WSi2 in I4/mmm, No. 139, interstitial N (N_i), in 1 bar NH3 + 1 bar H2, provided no compound precipitates / r2SCAN+rVV10 on rescaled r2SCAN geometries (remark: not checked against measurements) / log10 of the equilibrium concentration of dissolved N in atoms per host atom at 100 °C: -50.2 / log10 of the equilibrium concentration of dissolved N in atoms per host atom at 400 °C: -27.3 / log10 of the equilibrium concentration of dissolved N in atoms per host atom at 800 °C: -16.5
Os in P63/mmc, No. 194, interstitial N (N_i), in equilibrium with N2 at 1 bar, compound phases excluded / RPBE on rescaled r2SCAN geometries (remark: the same calculation in r2SCAN missed its lab check on heats of solution) / log10 of the equilibrium concentration of dissolved N in atoms per host atom at 100 °C: -52.0 / log10 of the equilibrium concentration of dissolved N in atoms per host atom at 400 °C: -30.9 / log10 of the equilibrium concentration of dissolved N in atoms per host atom at 800 °C: -21.1